Simulation summary

compound  space group  case  experimental value  theory  remark  result
Ge4TeSe3  Pm-3m  -  -  DFT-LDA  -  modulus of rigidity (Hill average) 49.75 GPa; Young's modulus (Voigt–Reuss–Hill average) 120.1 GPa; frequency of the highest optical mode at Γ in the computed cell 146.2 cm^-1; Poisson's ratio (Hill) 0.207; polycrystalline longitudinal sound velocity 4.736 km/s; v_t (polycrystal) 2.878 km/s
WMo₂Se₄Te₂  -  2D slab  -  HSE  doubtful  EA 4.05 eV
CdS (cadmium(II) sulfide)  P4₂/mnm, No. 136  (100) surface plane, film 10.6 angstroms in thickness  bulk CdS (P63mc): band gap 2.4 eV (295 K)  HSE  -  calculated smallest direct gap 2.490 eV
ZrSi₃S₈  P-3m1, No. 164  -  -  r2SCAN+D3(BJ)  -  ρ 3.089 g/cm³; ⟨d_NN⟩ 2.353 Å; lattice parameter a 6.780 Å; unit cell dimension c 5.834 Å; average distance d_avg from Si to the 6 nearest atoms 2.339 Å; average distance d_avg from Zr to the 6 nearest atoms 2.508 Å